| Crystal | Space group | Case | Functional | Result |
|---|---|---|---|---|
| Re₃La₃O₁₁ | Pn3̄ | along: 1 0 0 | GGA-PBEsol | peak tensile stress σ_max of the ideal crystal 19.1 GPa; critical strain at the ideal tensile strength 10 % |
| Ti₇Si₃ | I4 | - | r2SCAN meta-GGA | volume per atom 15.7 Å^3/atom |